Calculated properties

Crystal & Space group & Method & Remark & Formation energy referenced to the Pmm2 phases of Sr2Au3Ga and Sr2Au3Al [meV atom⁻¹] \\
\hline
GaAlAu6Sr4 & Fmm2, #42 & HSE12s & doubtful: the cell and its end members may not have kept one structure & -0.459 \\